We ran DFT-PBEsol on P42/nmc-phase HfO<sub>2</sub> whose cation sites are 6.25% Sr and whose O sites are 3.12% vacant, the vacancies compensating the dopant (fully relaxed Hf<sub>30</sub>Sr<sub>2</sub>O<sub>62</sub> supercell, one special quasi-random structure) (remark: not checked against measurements; the tetragonal cell is distorted, and is tetragonal only on average) and found that its mean optical dielectric constant is 5.03.

We ran r²SCAN+rVV10 on tetragonal (P42/nmc) HfO2 with Sc on 12.5% of the cation sites and Ta on 12.5% of the cation sites (stress-free, one quasi-random Hf24Sc4Ta4O64 cell) (remark: not checked against measurements; the tetragonal cell is distorted, and is tetragonal only on average) and found that its mean optical dielectric constant is 4.82.

When Ca,Nb-codoped polar orthorhombic Hf<sub>0.5</sub>Zr<sub>0.5</sub>O<sub>2</sub> (Pca2₁) with 6.25% Ca and 12.5% Nb on the cation sites (fully relaxed Hf<sub>13</sub>Zr<sub>13</sub>Nb<sub>4</sub>Ca<sub>2</sub>O<sub>64</sub> supercell, one special quasi-random structure) is calculated with r²SCAN+rVV10 (remark: not checked against measurements), the mean optical dielectric constant is 5.03.

When P21/c Hf<sub>0.5</sub>Zr<sub>0.5</sub>O<sub>2</sub> with 6.25% of the cations replaced by Y and 6.25% by Ta (fully relaxed Hf<sub>14</sub>Zr<sub>14</sub>Y<sub>2</sub>Ta<sub>2</sub>O<sub>64</sub> supercell, one special quasi-random structure) is calculated with DFT-r2SCAN (remark: not checked against measurements), the mean optical dielectric constant is 4.71.

We ran DFT-r2SCAN on t-HfO<sub>2</sub> (space group P42/nmc) with uncompensated vacancies on 1.56% of the O sublattice (relaxed lattice, Hf<sub>32</sub>O<sub>63</sub> simulation cell) (remark: not checked against measurements) and found that its mean optical dielectric constant is 4.88.

When tetragonal (P42/nmc) HfO2 with La on 12.5% of the cation sites and compensating vacancies on 3.12% of the O sites, with the dopants clustered on neighbouring sites (relaxed lattice, Hf<sub>28</sub>La<sub>4</sub>O<sub>62</sub> simulation cell) is calculated with r²SCAN+rVV10 (remark: not checked against measurements; the tetragonal cell is distorted, and is tetragonal only on average), the mean optical dielectric constant is 4.66.

When HfO<sub>2</sub>:C (3.12 cat%) in the monoclinic P21/c phase (fully relaxed Hf<sub>31</sub>CO<sub>64</sub> supercell, one special quasi-random structure) is calculated with DFT-PBEsol (remark: not checked against measurements), the mean optical dielectric constant is 4.86.

When monoclinic P21/c HfO<sub>2</sub> with Zr replacing 75% of the cations, the Zr filling neighbouring cation planes one after another, normal to the polar phase's c axis (relaxed lattice, Zr<sub>24</sub>Hf<sub>8</sub>O<sub>64</sub> simulation cell) is calculated with DFT-r2SCAN (remark: not checked against measurements), the mean optical dielectric constant is 4.78.